Li15(N3)Te7 in Cm, monoclinic was studied in HSE06, where its formation energy per atom equals -0.95 eV atom⁻¹.